Simulation summary

When HfSiGe2O8 in P2/m, monoclinic is calculated with DD-r²SCANH, the calculated band gap is 4.80 eV.

We ran MS0 on SnZnSe2 in R3m, rhombohedral (at 1 GPa) and found that its calculated band gap is 0.61 eV.

We ran hybrid DFT (HSE06) on orthorhombic CaGeO3 perovskite (-0.5% uniaxial strain along [001]) and found that its calculated band gap is 3.95 eV.

When CdHgZn2Se4 in P-42m, tetragonal (on the lattice of CdHgZn2S4) is calculated with PBEsol+U, the calculated band gap is 0.78 eV.